Compound & Symmetry & Case & Theory & Result & measured \\
\hline
monoclinic KErW$_{2}$O$_{8}$ & - & - & r2SCAN & cell volume per atom 13 Å^3/atom & - \\
intermetallic Th$_{2}$Ni$_{2}$Hg & P4/mbm, tetragonal & - & r2SCAN & incompressibility 105 GPa & - \\
Ag4SnSe5 & P21/c & - & r2SCAN+rVV10 & density 6.63 g cm⁻³; decomposition energy (negative if stable) 74 meV/atom; cohesive energy (E$_{coh}$) 3.11 eV per atom & - \\
ScAlCO & R-3m, rhombohedral & - & an optimally tuned hybrid (PBE-based) & offset of the lowest direct gap above the band gap, calculated with the optimally tuned hybrid 1.13 eV; optimally tuned short-range exact-exchange fraction 16.3 %; spread Ω of the Wannier function used in the optimal tuning 2.40 Å² & - \\
niobium nitride Nb$_{3}$N & Pnma, orthorhombic & (1 0 2) surface & r2SCAN & E$_{surf}$ 2.4 J m-2 & - \\
cubic perovskite SrFeO3 & Pm-3m & - & r2SCAN & particle elongation (Gibbs–Wulff construction) 1; equilibrium morphology flatness 1; weighted surface energy of the Wulff shape 1.052 J m-2; E$_{f}$ of a 5 nm nanoparticle -2.188 eV per atom; ECS sphericity 0.95 & - \\
zirconium iridium boride Zr$_{2}$Ir$_{6}$B & Fm-3m, cubic & (1 1 1) surface, sites: 2 & the study of adsorption in the RPA (on RPBE's orbitals and structures) & RPA energy of atop CO relative to its most stable non-atop site -0.19 eV & - \\
Mg3V2O8 & Cmce & - & r2SCAN+rVV10 & computed smallest valence-to-conduction band separation at the same k-point 3.73 eV & optical gap = 3.85 eV (fundamental absorption boundary, optical absorption) \\
thortveitite-type Sc$_{2}$Ge$_{2}$O$_{7}$ & - & neutral missing O atom (v$_{\mathrm{O}}$), at the O-rich extreme & HSE06 & formation energy 3.0 eV & - \\
intermetallic Hf$_{3}$FeCo$_{8}$ & R3m, rhombohedral & - & r2SCAN & particle elongation (Gibbs–Wulff construction) 1; equilibrium morphology flatness 1.01; fractional area of the dominant set of symmetry-equivalent faces on the Wulff polyhedron 26 %; weighted surface energy of the Wulff shape 2.53 J m-2; E$_{f}$ of a 5 nm nanoparticle 0.035 eV per atom; ECS sphericity 0.98 & - \\
intermetallic FeIr$_{4}$(1 0 1) & I4/m, tetragonal & - & r2SCAN+rVV10 & E$_{surf}$ 3.3 J m-2 & - \\
Sc2CuGa8 & P4/mmm & (001) surface & r2SCAN+rVV10 & E$_{surf}$ 1.2 J m-2 & - \\